initially adsorbate-free Cu(111) slab with F added at an areal density of 4.6 nm⁻², recoil ejection of Cu from the surface, kick along the outward normal to Cu, 9 Cu-Cu and 1 Cu-F bonds to the surface, 1.45 Å below the highest atom, 0.66 nm² cell at 0 K, one trajectory at 5.57 eV recoil by r2SCAN molecular dynamics (remark: may be off, as the trajectory didn't conserve energy well) => restoring force on Cu at 14.14 fs 1.61 eV/Å, restoring force on Cu at 26.02 fs 1.55 eV/Å, restoring force on Cu at 41.41 fs 1.38 eV/Å, restoring force on Cu at 58.52 fs 1.64 eV/Å, restoring force on Cu at 77.91 fs 1.51 eV/Å, restoring force on Cu at 100.79 fs 1.14 eV/Å